First-principles data

Compound; Case; Method; Remark; Reactant adsorption energy (negative if bound) [eV]; Reaction energy after desorption of the gaseous product, relative to the separated reactants [eV]; Reaction energy to the adsorbed product state, referenced to the separated reactants, before desorption [eV]
hydroxylated m-HfO2 ((-111)) with surface densities of 2.3 terminal OH, 2.3 bridging OH and 2.3 H2O per nm²; reaction O-H* + ZrCp(NMe2)3 → O-Zr(C5H5)(NMe2)2* + HNMe2 (first ligand exchange), 1.31 nm² surface cell; rev-vdW-DF2//r2SCAN+rVV10; not checked against measurements; -0.88; -1.36; -0.99